First-principles data

Within DFT-PBEsol, the (10-10) facet of HfCuZn in P-62m (11.7 Å slab) is found to have a work function of 3.97 eV.
Within DFT-HSE06, Cs2KMoBr6 in Fm-3m is found to have a volume of 38.0 Å³ per atom.
Within HSE06+D3, a freestanding sheet of BiSbS3 in C2/m (1 monolayer) is found to have an electron affinity of 4.57 eV.
Within WC, the (0001) facet of Ir2In3 in P-3m1 (16.5 Å slab) (remark: doubtful: it includes the strain energy of another functional's geometry) is found to have a surface energy of 1.11 J/m².
A sheet of CaS2O6 in R3 (1 layer) was studied in r2SCAN+D3(BJ), where its cleavage energy equals 0.14 J/m².
Within r2SCAN+rVV10, YNi6Ge6 in P6/mmm (remark: doubtful: it includes the strain energy of another functional's geometry) is found to have an energy of formation of -0.38 eV per atom.
Within AM05, the (110) facet of Ti2CoGa in P4/mmm (5.9 Å slab) is found to have a work function of 3.64 eV.
Within DFT-PBEsol, Li4BaAs2 in R-3m is found to have an energy of formation of -0.86 eV per atom.
The (001) surface of Ag3Cu in P4/nmm (15.3 Å film) was studied in DFT-HSE06, where its work function equals 4.12 eV.
Within DFT-HSE06, the (001) surface of Ca2LaSbO6 in P21/c (12.3 Å film) is found to have a mean distance to the nearest neighbour of 2.078 Å, a distance between the film's outermost nuclei of 11.83 Å and a shortest distance between two atoms of 1.925 Å.
Sn-site Bi in Ta6CoSn2 in P31m (on 1 of 6 sublattice sites) was studied in r2SCAN+SOC, where its density of states within about 0.4 eV of the Fermi level equals 0.586 states/eV per atom.
Nb-site Cd in layered lithium niobite (on 1 of 8 sublattice sites) was studied in AM05 (remark: doubtful: it includes the strain energy of another functional's geometry), where its substitution energy equals 6.12 eV.